Simulation summary

crystal	case	functional	remark	copper–hydrogen bond length [Å]	length of the shortest copper–copper bond [Å]	upper end of the Cu–Cu bond-length range [Å]	d(Cu–Si_ads) [Å]
clean Cu(111) surface	surface Cu atom (bonded to H and 9 Cu, and to Si of the adsorbate; 0.1 Å above the adsorbate-free surface's top heavy atom; one of 2 alike) beside the adsorbed product of the step SiH4 → SiH3* + H*, coverage = 1.14/nm2	r2SCAN+rVV10	the product may have lower forms	1.75	2.48	2.59	2.50